Calculated properties

LDA gives Sb substituting for Si in BaAu2SiSe4 (space group I222) (1 in 4) (remark: doubtful: it includes the strain energy of another functional's geometry) a ΔE_sub of 1.8 eV.
PBEsol predicts that Al substituting for Sn in Cu10Sn3 (space group P63/m) (1 in 6) (remark: doubtful) has a density of states N(E) averaged over approximately E_F ± 0.4 eV of 0.227 states/eV per atom.
MACE-MPA-0 (machine-learned potential) gives Ga4N2PAs (space group Cm) a cell volume per atom of 17 Å³ per atom.
PBEsol predicts that FeBiO4(1 1 0) surface (space group I41md) (slab thickness = 7.3 Å) has a workfunction of 5.8 eV.
HSE06 predicts that GaAl2As3 (space group P63mc) has a theoretical max. energy gap near E_F of 1.885 eV and a theoretical highest occupied to lowest unoccupied eigenvalue gap of 1.885 eV.
vdW-DF-C09 gives Hf(Nb) in Mg2ScNbO6 (space group R3) (1-in-4 replacement) a total spin moment per cell of 1 μB and a highest spin moment of any atom of 0.149 μB.
r2SCAN gives Ta(Cu) in Au3Cu (space group Pm-3m) (1-in-8 replacement) a density of states N(E) averaged over approximately E_F ± 0.4 eV of 0.402 states/eV per atom.
PBEsol gives the (11-20) surface of Ga2Al2N3P (space group R3m) (4.9 Å film) a VBM depth below vacuum of 4.9 eV.